* zinc-blende BeSe (F-43m), -0.75% uniaxial strain along [111]: DFT (PBEsol) elastic strain energy 0.497 meV/atom, σ_uniaxial (tensile > 0) -1.188 GPa
* tetragonal GeSi3 (P-4m2), +3.6% equibiaxial strain in (110): r2SCAN meta-GGA elastic strain energy 27.08 meV/atom, average of the two in-plane principal stresses (tension taken as positive) 5.616 GPa